A C atom (bonded to 3 H and Al, and to Al of the surface; one of 2 alike) of intact adsorbed AlMe2(OiPr) on clean α-Al₂O₃(0001) (adsorbate coverage of 0.73 per nm²) was studied in PBEsol ΔSCF on r2SCAN+rVV10 geometries (remark: not checked against measurements; at best metastable, as a reacted form is lower), where its core-level C 1s binding-energy shift (relative to C bonded to 3 H and Al in gaseous AlMe2(OiPr)) equals -0.08 eV. A C atom (bonded to O, and to Hf of the surface) of intact adsorbed CO on bare monoclinic HfO2(-111) (coverage 0.76 per nm²) was studied in PBEsol ΔSCF on r2SCAN+rVV10 geometries (remark: not checked against measurements; less sure, as electrons probably drifted into a level that the hole pulls down), where its core-level C 1s binding-energy shift (relative to C bonded to O in gaseous CO) equals -2.65 eV. A C atom (in a molecule with no bond to the surface; bonded to 3 H and N; one of 4 alike) of intact adsorbed W(NtBu)2(NMe2)2 on α-cristobalite SiO2(101) with 4.9 single silanols per nm² (coverage 0.61 per nm²) was studied in HSE06 ΔSCF on r2SCAN+rVV10 geometries (remark: not checked against measurements), where its core-level C 1s binding-energy shift (relative to C bonded to 3 H and N in gaseous W(NtBu)2(NMe2)2) equals -0.01 eV.